First-principles data

RhAl (CsCl prototype), Σ3 (112)[1-10] symmetric tilt grain boundary, Cl on Al site, most stable site, solute coverage of 1 atom per 0.87 nm² by r²SCAN => shortest Cl-Al distance from the solute 2.26 Å, shortest Cl-Rh distance from the solute 2.45 Å, Bader charge of the Cl solute -0.71 e, Voronoi volume of the Cl solute 15.0 Å³